Simulation summary

compound & symmetry & case & method & remark & result \\
\hline
wurtzite ZnO & P6$_{3}$mc, No. 186 & Si-Ag pair (Si$_\text{Zn}$–Ag$_\text{Zn}$), charge +2, spin 1/2, about C1 symmetry, nucleus: Ag with 3 O at 2.06 to 2.13 Å, part of the defect and with the most spin & HSE06 & transition-metal guests' couplings missed their lab check; the orbital term is left out, and may be large & a$_{iso}$(¹⁰⁷Ag) 96.9 MHz; silver-107 anisotropic hyperfine interaction parameter b (with A∥ = a + 2b) 27.5 MHz \\
the reaction AlH(CH3)2* → Al(CH3)2* + H* on Al-terminated Al3Ti(110) precovered with 6.4 I per nm² & - & 1.4 nm² cell & rev-vdW-DF2 & the layer has a lower arrangement that the search missed; the barrier may be far too high, as the path may not begin at the reactant's lowest pose; counts from the reactant's rearranged layer; the top may be too high, as its layer is in a higher form than the reactant's & Al–H distance in the transition state, breaking bond 2.27 Å; magnitude of the TS imaginary frequency with the slab atoms held fixed 66 cm^-1; net Bader charge on the adsorbate in the activated complex 0.01 e; ZPE difference between transition state and initial state -0.06 eV \\
fourth transition state in the aqueous cleavage of the Si-N bond of SiCl(OH)2-NHSiH3 (a cluster model of nitride with leftover Cl) by HO2⁻ (keeping its O-O bond) & - & 3 further explicit waters, etchant at 1 mol/L, associative path; at this point: Si-N breaks & B3LYP-D4/C-PCM & - & Si–N distance to the leaving group 2.416 Å; imag. freq. (abs. value) 181 cm^-1 \\
amorphous oxide with a metal composition of In:Ga:Zn = 5:1:6 & - & In atom (with a share of the trapped electrons; neighbours O at 2.05, 2.18 and 2.18 Å; nearest metal In at 2.89 Å; 1.56 Å from the defect) at an O vacancy (charge 0; the missing O was bonded to 2 In and 2 Zn; nearest metals In at 1.6 Å, In at 1.9 Å, Zn at 2.3 Å, Zn at 2.7 Å and Zn at 2.9 Å) & r2SCAN & not checked against measurements; a learned potential made the glass; with the core hole its sign may differ & initial-state indium 1s core-electron binding energy minus its mean value in the film without defects 0.05 eV; initial-state In 1s core-level shift (CLS) from the same atom's binding energy in the pristine structure 0.35 eV \\
the sublimation BiBr3(s) → BiBr3(g) & - & layered structure, space group C2/m, 2 formula units per primitive cell & rev-vdW-DF2 & this method missed its lab check on differences between like compounds; this functional's sublimation energies depend on the pseudopotentials & static-lattice sublimation energy 137.3 kJ mol⁻¹; sublimation enthalpy ΔH$_{sub}$ at 298 K 132.5 kJ mol⁻¹ \\
amorphous InGaZnO4 (cooled at 270 K/ps) & - & O atom (bonded to 2 In, 1 Ga and 1 Zn; 3.76 Å from the defect) at an O vacancy with one H 2.1 Å away (charge -1; as H on metal; the missing O was bonded to 1 Ga and 3 Zn; the metals nearest to the vacant site are Ga at 1.7 Å, Zn at 1.8 Å, Zn at 2.0 Å, Zn at 2.6 Å and Zn at 2.7 Å) & LAK on r2SCAN geometries & such values missed their lab check; a learned potential made the glass; it may ionize in a larger cell; metals trap two of the electrons, and in HSE06 such forms are almost never as stable as charge +1; includes a lasting rearrangement of the glass & ¹⁷O quadrupolar coupling constant C_Q 2.09 MHz \\
freestanding (001)-oriented ZrO$_{2}$ thin film 6 cation layers thick, cut from the ferroelectric orthorhombic Pca2_1 phase & - & polar direction c, 1×2 lateral cell, positive face capped with 2 OH⁻ and negative face with 2 H⁺, 1 Zn atoms on the Zr sublattice and 1 vacant O site per 53 Å² cell, dopants confined to the outermost cation layer of the positive-polarity face & r2SCAN on r2SCAN+rVV10 geometries & not checked against measurements; the doped film is only metastable; sensitive to the arrangement of H & doping-induced shift of the vacuum level at the positive polar face relative to that at the negative polar face 0.69 eV \\
freestanding (211)-oriented antipolar Pbca Hf$_{0.5}$Zr$_{0.5}$O$_{2}$ thin film with a thickness of 5 cation layers & - & planes indexed in a 10.0 × 5.2 × 5.1 Å lattice, alternating hafnium and zirconium planes, NH replacing oxygen at 4 site(s) per 90 Å² on each face & r2SCAN+rVV10 & not checked against measurements; sensitive to the arrangement of H; the k-mesh can miss a band edge & bulk-referenced EA on the higher-vacuum-level side of the slab 2.11 eV; depth of the bulk conduction band minimum below vacuum on the lower-vacuum-level side 2.07 eV \\